Relaxed structures from a DFT study of the aqueous cleavage of the Ge-Si bond of GeH2(SiH3)-SiH3 (a cluster model of SiGe) by HF with H3O⁺; 3 further explicit waters, its parts already together

They can include metastable forms and fragments. Learned potentials proposed many of the starting structures.

The reactants' complex (1 F, 1 Ge, 18 H, 4 O and 2 Si atoms, charge +1, singlet), relaxed in B3LYP-D4 in a continuum of water:
26
pbc="F F F"
Si -1.165 -1.472 -0.607
Ge 0.708 -2.643 0.309
Si 0.638 -2.637 2.699
F -1.396 2.818 0.935
O -1.935 2.518 -1.351
O 0.258 1.523 -2.57
O 1.914 1.023 -0.484
O 0.738 1.573 1.583
H -2.395 -2.292 -0.451
H -0.966 -1.189 -2.053
H -1.363 -0.187 0.107
H 0.729 -4.094 -0.219
H 2.024 -1.976 -0.155
H -0.579 -3.339 3.184
H 1.836 -3.295 3.283
H 0.59 -1.23 3.182
H 2.154 0.081 -0.504
H 1.26 1.293 0.64
H -1.648 2.668 -0.098
H -1.151 2.134 -1.832
H 0.057 0.722 -3.084
H 0.643 2.146 -3.208
H 1.324 1.174 -1.271
H -2.654 1.873 -1.45
H 0.497 0.761 2.065
H -0.12 2.049 1.349

The products' complex (1 F, 1 Ge, 18 H, 4 O and 2 Si atoms, charge +1, singlet), relaxed in B3LYP-D4 in a continuum of water:
26
pbc="F F F"
Si -0.413 2.12 2.692
Ge 0.801 2.996 0.82
Si 1.203 -1.436 1.202
F 0.223 1.974 -0.602
O -2.142 0.532 -0.835
O -0.901 -3.588 -1.327
O -0.937 -1.194 -2.308
O 1.351 -0.047 -2.121
H -1.796 1.823 2.247
H 0.244 0.886 3.182
H -0.422 3.15 3.759
H 2.317 2.76 0.776
H 0.414 4.408 0.353
H 2.138 -0.289 1.112
H 1.621 -2.499 0.257
H 1.221 -1.975 2.585
H -1.41 -3.649 -0.502
H 1.707 0.279 -2.963
H -2.384 0.184 0.039
H -1.39 1.136 -0.666
H -0.168 -0.983 0.871
H 0.002 -3.846 -1.079
H -0.914 -2.126 -1.891
H 0.011 -0.798 -2.288
H 1.111 0.753 -1.61
H -1.489 -0.572 -1.705

An intermediate (1 F, 1 Ge, 18 H, 4 O and 2 Si atoms, charge +1, singlet), relaxed in B3LYP-D4 in a continuum of water:
26
pbc="F F F"
Si -0.588 2.211 2.22
Ge -0.242 2.439 -0.145
Si -1.073 0.182 -2
F 1.524 0.3 1.16
O 0.294 -1.708 1.296
O -2.195 -1.022 0.513
O 1.427 -2.908 -0.819
O 2.275 -0.358 -1.392
H 0.687 2.525 2.896
H -1.628 3.207 2.571
H -1.067 0.842 2.499
H -1.314 3.132 -1
H 1.155 2.57 -0.751
H -0.659 -1.219 -1.859
H -2.519 0.443 -2.026
H -0.337 0.924 -3.041
H -0.571 0.802 -0.64
H 0.666 -2.261 0.551
H -0.646 -1.503 1.044
H 0.941 -0.63 1.249
H -2.675 -0.486 1.165
H -2.797 -1.753 0.299
H 1.837 -2.061 -1.124
H 2.171 -3.486 -0.589
H 3.208 -0.182 -1.586
H 2.126 -0.002 -0.49
